{"compound": "hexagonal Cu3Sn", "space_group": "No. 194", "system": "substitutional Al on the Cu site, 1 in every 18 substituted", "method": "rev-vdW-DF2", "DOS within ~0.4 eV of EF [states/eV per atom]": 0.245}
{"compound": "triclinic Hf3ZrSe8", "space_group": "No. 1", "method": "WC", "cell volume per atom [Å^3/atom]": 22.2}
{"compound": "monoclinic NbNi2Te2Se", "space_group": "No. 11", "system": "free-standing 2D crystal, 1-layer slab", "method": "r2SCAN+D3(BJ)", "cleavage energy [J m-2]": 0.46}
{"compound": "CsTlBr2", "space_group": "R-3m", "system": "Cl substituting for Br, 1 in 14", "method": "HSE06", "remark": "doubtful: it includes the strain energy of another functional's geometry", "substitutional energy [eV]": -0.16}
{"compound": "tetragonal CaPdNiP2(100) surface", "space_group": "No. 119", "system": "film thickness 4.0 Å", "method": "r2SCAN", "vacuum work function [eV]": 3.71}
{"compound": "orthorhombic VMoGe4", "space_group": "No. 67", "method": "HSE06", "cell volume per atom [Å^3/atom]": 14.6}
{"compound": "monoclinic Nb5AlSn2", "space_group": "No. 15", "system": "substitutional Hf on the Nb site (15-fold site), 1 in every 20 substituted", "method": "HSE06", "substitutional energy [eV]": -0.23}
{"compound": "orthorhombic Pb4Sn4SeS5Te2", "space_group": "No. 42", "method": "PBEsol", "remark": "doubtful: the cell and its end members may not have kept one structure", "Pb2Sn2S3Te–Pb2Sn2Se3Te mixing energy (Pmm2 endmembers as reference) [meV per atom]": 7.762}
{"compound": "Pd6Ge2S", "space_group": "P-62m", "system": "Mn substituting for Pd (4-fold site), 16.7% Mn", "method": "AM05", "DOS within ~0.4 eV of EF [states/eV per atom]": 0.390, "spin polarization ratio near the Fermi energy [%]": -19.63, "net spin magnetisation per cell [Bohr magnetons]": 1.773, "maximum local spin moment [Bohr magnetons]": 2.064}
{"compound": "monoclinic LaPt2Zn2", "space_group": "No. 10", "system": "substitutional Ag on the Zn site, 1 in every 12 substituted", "method": "mBEEF", "DOS within ~0.4 eV of EF [states/eV per atom]": 0.446}
{"compound": "hexagonal calcium nitride chloride", "space_group": "No. 194", "system": "neutral Cl monovacancy, periodic cell with 32 atoms", "method": "PBEsol", "net spin magnetisation per cell [Bohr magnetons]": 1, "maximum local spin moment [Bohr magnetons]": 0.018}
{"compound": "HfPd8Al2", "space_group": "Immm", "system": "(001) surface, 12.2 Å film", "method": "MS-B86bl", "remark": "doubtful: it includes the strain energy of another functional's geometry", "surface energy [J m-2]": 1.63}
{"compound": "monoclinic Sc5NO5", "space_group": "No. 12", "method": "r2SCAN", "formation energy [eV/atom]": -3.32}
{"compound": "orthorhombic CaTi2O4", "space_group": "No. 63", "system": "substitutional P on the Ti site, 12.5% P substitution", "method": "HSE06", "DOS within ~0.4 eV of EF [states/eV per atom]": 0.122}
{"compound": "Sc3Se", "space_group": "I-4", "method": "optB88-vdW", "remark": "doubtful: it includes the strain energy of another functional's geometry", "formation energy [eV/atom]": -0.79}
{"compound": "rubidium", "system": "(001)-oriented film, ~11 Å thick", "method": "r2SCAN", "vacuum work function [eV]": 2.13}